DFT results

B2GP-PLYP-D3(BJ)//ωB97X-D3(BJ) gives the gas-phase dissociative ionization e⁻ + SeMe(tBu) → Se(tBu)⁺ + CH3 + 2 e⁻ (remark: not checked against measurements) a thermochemical threshold energy at 0 K of 10.94 eV.
PW6B95-D3(BJ)//ωB97X-D3(BJ) predicts that the gas-phase addition Mo((CH3)3CN)2Cl2 + Si2H6 → Mo(SiH3NC(CH3)3)((CH3)3CN)(SiH3)Cl2 (remark: not checked against measurements) has an activation enthalpy at 298 K (from separated reactants, singlet path) of 89.8 kJ/mol.
r²SCAN predicts that the recoil ejection of SiCl from the surface of β-Si3N4(0001) with 6.0 NH2 and 6.0 NH per nm², then modified (NH2 replaced by Cl: 0.7 per nm²) (kick along the outward normal to the group SiCl as a whole, which has 3 Si-N bonds to the surface and whose Si lies 2.30 Å below the highest atom, 1.50 nm² cell at 0 K) has a mean length of its Si-N bonds to the surface (before the kick) of 1.71 Å, a Si-Cl bond length within the group (before the kick) of 2.10 Å, a total Bader charge of the group (before the kick) of 2.24 e, a Bader charge of the kicked Si (before the kick) of 3.03 e and a mean Bader charge of the N bonded to it (before the kick) of -2.20 e.
r²SCAN predicts that a free-standing 2.99 nm thick (111) film of HfN (Fm-3m) (23 atomic layers, both faces Hf-terminated, 300 K, current along [10-1]) (remark: not checked against measurements; a slightly lower magnetic state may exist) has a ratio to the bulk's conductivity (at the same constant relaxation time) of 0.326.
DD-PBE0 on HSE06 geometries predicts that a nearest-neighbor Ca_{Zr}–N_{O} pair in monoclinic ZrO2 (P21/c) (charge +2, spin 1/2, on the O site with 3 Zr at a mean 2.09 Å, about C1 symmetry) has a net spin on all the Ca atoms of 0.00 electrons, a net spin on all the N atoms of 0.64 electrons, a net spin on all the O atoms of 0.34 electrons and a net spin on all the Zr atoms of 0.02 electrons.
LAK with a full core hole on r2SCAN geometries gives an O atom (neighbours Ga at 1.85 Å (which has 4 O), In at 2.16 Å (5 O), In at 2.24 Å (3 O); 3.08 Å from the defect) at an O vacancy (charge 0; the missing O was bonded to 3 In; nearest metals In at 1.6 Å, In at 2.2 Å, In at 2.6 Å, In at 2.8 Å and Ga at 3.0 Å) in amorphous InGaO_x (In/Ga = 3/1) (1 eV broadening, energy scale calibrated to ZnO's measured peak) (remark: such values missed their lab check; a learned potential made the glass) an onset of the O K-edge absorption (where the cross-section reaches 0.25 Mb) of 531.75 eV, a centroid of the O K-edge absorption (over 528 to 548 eV) of 538.05 eV, a peak energy of the O K-edge absorption (1st of 4 peaks) of 534.4 eV, a peak energy of the O K-edge absorption (2nd of 4 peaks) of 536.3 eV, a peak energy of the O K-edge absorption (3rd of 4 peaks) of 538.0 eV and a peak energy of the O K-edge absorption (4th of 4 peaks) of 542.0 eV.
RPBE//rev-vdW-DF2 gives CH2CN(a) → CH2(a) + CN(a), NiSi(111), Ni/Si termination (remark: not checked against measurements) a reaction energy (each species adsorbed separately) of 0.40 eV.
r2SCAN on HSE06 geometries predicts that vanadium at the gallium position in cubic GaAs (charge 0, spin 1, about Td symmetry, nucleus: As with 4 Ga at 2.45 to 2.46 Å, 6.18 Å from the atom with the most spin, mean of 12 alike) (remark: the isotropic part lacks core polarization; in a test radical the isotropic part was over 25% off the all-electron value) has an isotropic ⁷⁵As hyperfine coupling a of -0.72 MHz and an axial ⁷⁵As hyperfine coupling b (A∥ = a + 2b) of -0.64 MHz.
PBEsol on rescaled r2SCAN geometries gives a free-standing 1.26 nm diameter [111] nanowire of TiN (Fm-3m) (96 atoms per repeat, as Ti48N48, 300 K, current along the wire) (remark: not checked against measurements) a ballistic conductance (Fermi level shifted by -0.2 eV) of 4.76 G₀, a ballistic conductance (Fermi level shifted by -0.1 eV) of 4.82 G₀, a ballistic conductance (Fermi level shifted by +0.1 eV) of 5.21 G₀ and a ballistic conductance (Fermi level shifted by +0.2 eV) of 6.37 G₀.
HSE06 on r2SCAN geometries predicts that a Ga atom (neighbours O at 1.80, 1.84 and 1.91 Å; H at 1.59 Å; nearest metal Ga at 3.02 Å; 1.59 Å from the defect) at an O vacancy with one H 3.4 Å away (charge -1; as H on metal; the missing O was bonded to 2 Ga and 2 Zn; the metals nearest to the vacant site are Zn at 1.3 Å, Zn at 1.6 Å, Ga at 2.3 Å, In at 2.8 Å and Ga at 3.2 Å) in InGaZnO4 quenched into the amorphous state at 3 K ps⁻¹ (remark: such values missed their lab check; a learned potential made the glass; it may ionize in a larger cell; metals trap two of the electrons, and in HSE06 such forms are almost never as stable as charge +1) has a quadrupole coupling C_Q of ⁷¹Ga of 20.9 MHz and a field-gradient asymmetry η of 0.49.
LAK on r2SCAN geometries gives an O atom (bonded to 1 Ga and 3 Zn; 3.33 Å from the defect) at interstitial H (charge +1; as a hydroxyl; nearest metals Zn at 2.2 Å, Zn at 2.4 Å, Ga at 2.4 Å, In at 2.7 Å and Zn at 2.8 Å) in a-In–Ga–Zn–O with cation ratio In:Ga:Zn = 1:3:6 (remark: such values missed their lab check; a learned potential made the glass) a quadrupole coupling C_Q of ¹⁷O of -2.36 MHz.
r²SCAN predicts that Be on Ga's site next to interstitial H in zinc-blende GaSb (F-43m) (charge 0, C3v symmetry, local vibrational mode: the 4th highest of 4, a bend or wag of H across its bonds to Be and Sb, 2-fold degenerate) has a share of the mode's kinetic energy (on the defect's H) of 0.64, a share of the mode's kinetic energy (on a nearby Ga, the highest in share of 3 such) of 0.08, a share of the mode's kinetic energy (on a nearby Ga, the 2nd highest in share of 3 such) of 0.07, a share of the mode's kinetic energy (on a nearby Ga, the 3rd highest in share of 3 such) of 0.07 and a share of the mode's kinetic energy (on a Sb 1.76 Å from the defect's H) of 0.06.
rev-vdW-DF2//r2SCAN+rVV10 gives hexafluorobutadiene adsorbed on 4H-SiC(0001), with one H on each top Si atom (coverage 1.02 per nm², intact) (remark: not checked against measurements) an adsorption energy (negative if bound) of -0.27 eV.
In the lab, SiO2 (P42/mnm) shows a = 4.18, c = 2.65 Å (stishovite, 298 K). r²SCAN gives SiO2 (P42/mnm) (rutile-type structure) a lattice constant a of 4.186 Å and a lattice constant c of 2.670 Å.
transition-state theory on PBEsol with r2SCAN+rVV10's prefactor predicts that a single Co adatom at a triangular-microfacet step edge (B step) on the (0001) face of Mg (remark: the same calculation in r2SCAN+rVV10 missed its lab check on barriers; the adatom is metastable, as it's lower once it enters or rearranges the surface) has a rate per path of descending the step by a hop (25 °C) of 130 s⁻¹, a rate per path of descending the step by a hop (100 °C) of 16000 s⁻¹, a rate per path of descending the step by a hop (250 °C) of 3.6e+06 s⁻¹ and a rate per path of descending the step by a hop (400 °C) of 7.3e+07 s⁻¹.
HISS predicts that O_i near the a-Al2O3/a-InGa3Zn2O8 interface (2.2 Å into the amorphous InGa3Zn2O8 from interface 1, bonded to 1 Al + 1 In + 1 Zn at charge +2, bonded to 2 Al + 1 Ga + 1 Zn at charge -2) (remark: one site in one model; a metastable level in HSE06; includes a wider rearrangement of the stack; the defect moves or rebonds away from this site; not converged with the cell's size; the same calculation in HSE06 missed its lab check) has a transition level above valence band of amorphous InGa3Zn2O8 (+1/0) of 1.58 eV.
r2SCAN on r2SCAN+rVV10 geometries predicts that a C atom (bonded to 2 H, N and C; C-N 1.45 Å, C-C 1.53 Å) of intact adsorbed Zr(NEtMe)4 on adsorbate-free Ru(0001) (coverage 0.63 per nm²) (remark: the hole is probably overscreened in this small cell; a charge-transfer final state, so the main line may lie higher) has a Bader charge of C (with the core hole, counting its charge) of -0.71 e and an adsorbate's gain of Bader electrons with the core hole (which overstates the charge transfer) of 0.64.
LAK on r2SCAN geometries predicts that an O atom (bonded to 1 In and 2 Zn at 1.88 to 2.07 Å) in amorphous InZnO_x (In/Zn = 1/2) (defect-free, quenched sample 6) (remark: such values missed their lab check; a learned potential made the glass) has a quadrupole coupling C_Q of ¹⁷O of 3.71 MHz.
ωB97M-V//ωB97X-D3(BJ) gives the gas-phase dissociative electron attachment e⁻ + CoFCl(tmeda) → CoCl(tmeda) + F⁻ (tmeda: tetramethylethylenediamine) (remark: not checked against measurements) a thermochemical threshold energy at 0 K of 1.81 eV.
HSE06 on r2SCAN geometries predicts that an O atom (bonded to 2 Ga and 1 Zn; 3.93 Å from the defect) at interstitial H (charge -1; as a hydroxyl; nearest metals Ga at 2.6 Å, Ga at 2.6 Å, Ga at 2.8 Å, Ga at 3.4 Å and Zn at 3.4 Å) in a-In–Ga–Zn–O with cation ratio In:Ga:Zn = 2:3:1 (remark: such values missed their lab check; a learned potential made the glass; it may ionize in a larger cell; metals trap two of the electrons, and in HSE06 such forms are almost never as stable as charge +1; the sign means little, as η is near 1) has a quadrupole coupling C_Q of ¹⁷O of 4.48 MHz.
r2SCAN on HSE06 geometries gives a nearest-neighbor Sc_{Hf}–Si_{Hf} pair in HfZrO4 (Pc) (polar orthorhombic phase, Hf and Zr in alternate (001) planes, charge 0, spin 1/2, about C1 symmetry, nucleus: Zr with 7 O at 2.01 to 2.50 Å, 2.5 Å from the atom with the most spin) (remark: a lower, rearranged state exists; the isotropic part is numerically unsure by about 3 MHz; the isotropic part lacks core polarization; in a test radical the isotropic part was over 25% off the all-electron value) an isotropic ⁹¹Zr hyperfine coupling a of 2.19 MHz.
r2SCAN+rVV10 predicts that Nb adatom on free-standing 1L 1H-WS2 with one top-face S atom exchanged for O (where it lands from above) (remark: this method missed its lab check) has a height above the sheet's mid-plane of 2.23 Å.
r²SCAN predicts that a nearest-neighbor Ca_{Ga}–Zn_{Ga} pair in monoclinic Ga2O3 (in its lowest form at each charge) (remark: the supercell may bias an open shell's anisotropy; not checked against measurements) has a lowest principal value of the elastic dipole (positive if it expands the crystal) (charge -1, Fermi level at the valence band top) of 12.5 eV, a middle principal value of the elastic dipole (positive if it expands the crystal) (charge -1, Fermi level at the valence band top) of 17.7 eV and a highest principal value of the elastic dipole (positive if it expands the crystal) (charge -1, Fermi level at the valence band top) of 20.8 eV.
DD-RSH-CAM gives Pb on In's site in InAl3P4 (P-43m) (an ordered alloy) (remark: spin-orbit coupling matters here, and is left out; a lower state may be missing; this method missed its lab check) a transition level above valence band (+1/0) of 1.96 eV, a transition level below conduction band (+1/0) of 0.59 eV, a transition level above valence band (0/-1) of 2.35 eV and a transition level below conduction band (0/-1) of 0.19 eV.